Computed values

compound & symmetry & case & method & calculated minimum vertical band gap [eV] & lab value \\
\hline
BeHgS$_2$(010) surface & Pmn2$_1$, orthorhombic & slab thickness = 15.3 Å & HISS & 2.532 & - \\
chalcopyrite copper gallium selenide & - & - & r²SCAN & 0.560 & band gap = 1.68 eV (chalcopyrite) \\
ScAgSe$_2$(100) surface & P2$_1$2$_1$2$_1$, orthorhombic & slab thickness = 9.9 Å & HISS+SOC & 2.235 & - \\
GaAl4N5 & I-4 & (100) surface, 3.5 Å film & HSE06 & 1.821 & - \\
monoclinic zinc molybdate(001) surface & - & slab thickness = 9.7 Å & HSE06 & 4.802 & bulk ZnMoO4 (wolframite, P2/c): band gap = 3.22 eV \\
Sn$_2$Te$_5$(010) surface & C2/m, monoclinic & slab thickness = 4.3 Å & HSE06 & 1.669 & - \\
InGa$_2$AlSe$_6$(110) surface & C2/c, monoclinic & slab thickness = 8.4 Å & HSE06 & 2.320 & - \\
AgCuHgSiS4 & I-4 & (100) surface, 5.5 Å film & HSEsol & 2.180 & - \\
Li$_2$BrI & I-42d, tetragonal & - & HSEsol & 5.301 & - \\
NaGaO$_2$ (sodium gallate) & I-42d, tetragonal & - & HSE06 & 4.534 & - \\
GaAl$_3$P$_3$As & - & (11-20)-oriented film, ca. 10 Å thick, in the ordered crystal's own setting, outermost As sites occupied by N & HISS+SOC & 2.979 & - \\
TiCl$_2$ (titanium dichloride) & Fmm2, orthorhombic & nanosheet, 3L & MS1 & 1.280 & - \\
RbGeF$_2$Cl(010) surface & P2$_1$/m, monoclinic & slab thickness = 18.0 Å & HSE06 & 4.660 & - \\
Rb$_4$GaI$_5$(100) surface & I4, tetragonal & slab thickness = 11.2 Å & HSE06 & 4.114 & - \\
ZnAs2F12 & P-1 & - & HSE06+D3 & 6.906 & - \\
Na$_2$CN$_2$ (sodium cyanamide) & C2/m, monoclinic & (100) surface plane, slab thickness = 14.2 Å & HSE06 & 3.655 & - \\